Calculated properties

With rev-vdW-DF2, we obtain for CH₃CH₂CH/Rh(111) (remark: some starts fell apart, so it may be short-lived) a minimum adsorbate–surface C–Rh distance of 2.01 Å, a minimum adsorbate–surface H–Rh distance of 1.72 Å, a d_max(C-H) within the adsorbate of 1.25 Å and a maximum C–C bond distance in the adsorbate of 1.53 Å.